Within r2SCAN+rVV10, the interface between Au (001) and Pb-ended PbTiO3 (100) (remark: this method failed a lab check: a work of adhesion's change between two substrates) is found to have an interfacial cleavage energy of 0.75 J/m², a work of adhesion W_ad (at most 2γ_metal) of 0.75 J/m² and a wetting angle of 117 degrees. CuZn(110) on ZnTiO3(0001) (ilmenite structure) was studied in r2SCAN+rVV10, where its metal–substrate distance equals 1.92 angstrom. the InGaP2 (112) [zincblende (110)]/CuGaSe2 (110) heterointerface, lattice match 2 was studied in HSE06 (remark: not checked against measurements), where its valence band offset ΔE_v (positive if lower in the substrate) equals -0.10 eV and its conduction band offset ΔE_c (positive if lower in the substrate) equals 0.33 eV. a Mo2B (211)/cubic CuI (110) junction was studied in r2SCAN+rVV10 (remark: this method failed a lab check: work of separation), where its work of separation (WoS) equals 1.83 J/m². a Rh2P contact on AlN (0001) was studied in r²SCAN, where its interfacial energy σ equals 2.45 J/m². Within r²SCAN, a Cu contact on c-BN (110) is found to have an interfacial energy σ of 3.86 J/m². P42/mnm GeO2(110) on F-43m GaSb(110) was studied in r2SCAN+rVV10, where its work of separation (WoS) equals 1.09 J/m², its d_min (film–substrate) equals 1.98 angstrom and its dipole-induced potential shift at the interface equals 1.20 eV. Fm-3m Ag(110) on P-1 In4Sn3O12(001) was studied in r2SCAN+rVV10 with HSE06 band edges (remark: this method failed a lab check: a barrier's change between two metals on one substrate), where its electron injection barrier equals -0.19 eV and its hole injection barrier equals 2.97 eV. an Ir2Si (010)/CdZnTe2 (100) [zincblende (110)] junction was studied in r2SCAN+rVV10, where its d_min (film–substrate) equals 2.49 angstrom and its dipole-induced potential shift at the interface equals 0.99 eV. a TiAl3 (001)/cubic CdS (100) junction was studied in r2SCAN+rVV10, where its d_min (film–substrate) equals 2.40 angstrom and its dipole-induced potential shift at the interface equals -1.93 eV. Within r²SCAN, crystalline MoZrC2 in contact with amorphous HfSiO4 (remark: a learned potential made the glass; this method failed its lab check) is found to have an effective workfunction Φ_eff of 4.350 eV. a hexagonal La (0001)/FeSi2 (110) junction was studied in r2SCAN+rVV10 (remark: this method failed a lab check: work of separation), where its work of separation (WoS) equals 3.74 J/m². Within r²SCAN, Si→C substitution at the NiSi(100)/Si(111) junction interface (impurity sheet density 1.3×10¹⁴ cm⁻²) (remark: another sort of site lies lower; an idealized interface; this method failed its lab check) is found to have a change in n-type Schottky barrier height (doped − undoped) of 0.09 eV. a ScRh3 contact on Ge (001) was studied in r²SCAN, where its interfacial energy σ equals -0.28 J/m². Within r2SCAN+rVV10 with HSE06 band edges, a film of RuAl (100) on AlGa3N4 (010) [wurtzite (11-20)] (remark: this method failed a lab check: a barrier's change between two metals on one substrate) is found to have an electron injection barrier of 1.55 eV and a hole injection barrier of 2.18 eV. the MgV2O6 (001)/RbSmO2 (0001) heterointerface was studied in r2SCAN+rVV10 with HSE06 band edges (remark: 4f levels left out), where its valence band offset ΔE_v (positive if lower in the substrate) equals -2.72 eV and its conduction band offset ΔE_c (positive if lower in the substrate) equals -3.62 eV. P-3m1 BaMg2As2(0001) on C2/m MnPS3(001) was studied in r2SCAN+rVV10 with HSE06 band edges, where its valence band offset ΔE_v (positive if lower in the substrate) equals 2.32 eV and its conduction band offset ΔE_c (positive if lower in the substrate) equals 0.90 eV. Within HSE06+SOC, an InAs1−xSbx (x = 0.0625)/AlAs1−xSbx (x = 0.8125) heterostructure, coherently strained to (110)-oriented InAs is found to have a conduction band offset ΔE_c (positive if lower in the first layer) of 1.298 eV, a valence band offset ΔE_v (positive if lower in the second layer) of -0.022 eV, a calculated band gap E_g of the first layer of 0.221 eV and a calculated band gap E_g of the second layer of 1.496 eV. Pmmn RuB2(110) on Pm-3m MgPd(110) was studied in r2SCAN+rVV10, where its work of separation (WoS) equals 3.28 J/m², its d_min (film–substrate) equals 2.14 angstrom and its work function difference (film minus the substrate) equals 1.39 eV. Within r2SCAN+rVV10 with HSE06 band edges, monolayer MoS2 on Pd(110) (remark: this method failed a lab check: a barrier's change between two contacts, against spectra) is found to have an electron injection barrier of 0.904 eV and a hole injection barrier of 1.174 eV. an AlxGa1−xN (x = 0.0625)/InxGa1−xN (x = 0.125) heterostructure, coherently strained to (10−10)-oriented GaN was studied in HSE06+SOC (remark: this method failed a lab check: barrier for holes), where its valence band offset ΔE_v (positive if lower in the second layer) equals -0.188 eV. Within r2SCAN+rVV10 with HSE06 band edges, P63/mmc MoTe2(0001) on P-3m1 Mg3Nb6O11(0001) is found to have a valence band offset ΔE_v (positive if lower in the substrate) of -0.45 eV and a conduction band offset ΔE_c (positive if lower in the substrate) of -0.42 eV. Within HSE06+SOC, a MgS0.125Se0.5625Te0.3125/Zn0.125Cd0.875S0.625Se0.375 heterostructure, coherently strained to (110)-oriented CdS0.5625Se0.4375 is found to have a conduction band offset ΔE_c (positive if lower in the first layer) of -1.248 eV, a valence band offset ΔE_v (positive if lower in the second layer) of 0.162 eV, a calculated band gap E_g of the first layer of 2.827 eV and a calculated band gap E_g of the second layer of 1.742 eV. a LiGa (110)/Ca2Si (011) junction was studied in r2SCAN+rVV10, where its d_min (film–substrate) equals 2.44 angstrom and its dipole-induced potential shift at the interface equals 1.21 eV.